Simulation summary

Within HSE06 hybrid DFT, the (10-10) facet of Ir3RuLa2 (No. 194) (4.7 Å thick layer) is found to have a work function of 2.46 eV.
Within r2SCAN meta-GGA, the (110) surface of HfTiCoIn (P4mm) (8.4 Å film) (remark: doubtful) is found to have a net magnetic moment of 0.04 μB/atom.
Within HSE06 hybrid DFT, the (110) surface of FeZn (P4/mmm) (7.1 Å film) (remark: doubtful: the cells may be in different spin or electronic states, so their differences needn't come from the stated change) is found to have a net magnetic moment of 1.46 μB/atom.
Within PET-OMat-S (machine-learned potential), a Hg-for-In substitution (HgIn) (site 1 of 2) in In2ZnCu2S5 (No. 1) (1-in-8 replacement) is found to have a substitution energy of 1.25 eV.
Neutral antisite Ga on the Sb sublattice (GaSb) (site 1 of 2) in Ga7As5Sb2 (No. 1) (28 atoms per supercell) was studied in HSE06 hybrid DFT, where its calculated widest gap near the Fermi level equals 0.218 eV and its calculated gap between filled and empty levels equals 0.000 eV.
Within HSE06 hybrid DFT, the (11-20) surface of MgYRh4Sb2 (R-3m) (4.4 Å film) (remark: doubtful: it includes the strain energy of another functional's geometry) is found to have a surface energy of 1.06 J/m2.
Neutral antisite Cu on the Ru sublattice (CuRu) in Al4CuRu (No. 123) (relative to the pure elements, supercell of 24 atoms) was studied in r2SCAN meta-GGA, where its formation energy equals 0.31 eV.
Within HSEsol, the (1 0 0) facet of VZrSe4 (No. 4) (11.1 Å thick layer) (remark: doubtful: it includes the strain energy of another functional's geometry) is found to have a surface energy of 0.16 J/m2.
The (1 1 0) facet of ZnCoRhTi (No. 216) (8.3 Å thick layer) was studied in HSE06 hybrid DFT, where its work function equals 4.35 eV.
Neutral antisite Ge on the As sublattice (GeAs) (5-fold site) in Ir4La2GeAs3 (No. 115) (30 atoms per supercell) was studied in HSE06 hybrid DFT, where its density of states within about 0.4 eV of the Fermi level equals 0.359 states/eV per atom.
The (1 0 0) facet of InPd2Ti2 (No. 127) (7.4 Å thick layer) was studied in SOGGA, where its work function equals 3.98 eV.
CSiGe2 (No. 31) was studied in MACE-MPA-0 (machine-learned potential) (remark: doubtful: it relaxed to a cell whose proportions differ from the given one's by over 8%), where its formation energy equals 0.32 eV/atom.
The (100) surface of V8Ni (I4/mmm) (17.4 Å film) was studied in r2SCAN meta-GGA (remark: doubtful: the cells may be in different spin or electronic states, so their differences needn't come from the stated change), where its work function equals 3.88 eV.
Within HSE06 hybrid DFT, the (001) surface of PtSbAs (P21/c) (9.4 Å film) is found to have a calculated band gap of 0.00 eV.
Within DFT (PBEsol), a Zr-for-Hf substitution (ZrHf) in HfCuTlS3 (No. 63) (1-in-6 replacement) is found to have a substitution energy of -0.09 eV.
Within r2SCAN meta-GGA, Ga2AlAsTe3 (Cm) is found to have a calculated band gap of 0.38 eV.
A neutral Se vacancy (VSe) (6-fold site) in Cu3KSe2 (No. 12) (relative to the pure elements, supercell of 36 atoms) was studied in r2SCAN+D4+SOC (remark: doubtful: it includes the strain energy of another functional's geometry), where its formation energy equals 2.50 eV.
Within DFT-LDA, a sheet of MnGa2S4 (R3m) (2 layers) (remark: doubtful) is found to have a work function of 5.76 eV.
Within HSEsol, the (10-10) facet of NiZrGe (No. 186) (10.6 Å thick layer) is found to have a work function of 4.83 eV.
Within DFT (PBEsol), the (010) surface of KO3I (P21/m) (9.6 Å film) is found to have a surface energy of 0.18 J/m2.
Within HISS, the (1 0 0) facet of CuLaO3 (No. 57) (8.0 Å thick layer) is found to have a calculated band gap of 2.74 eV.
Within HSE06 hybrid DFT, RbKH2I4 (I422) is found to have an elastic Debye temperature of 110.0 K.
Within r2SCAN meta-GGA, the (1 0 0) facet of Tl2BeSiTe4 (No. 121) (12.5 Å thick layer) is found to have an electron affinity of 4.81 eV.
A (100) thin film of InPtRhHf (ca. 8 Å thick) was studied in DFT (PBEsol), where its work function equals 4.35 eV.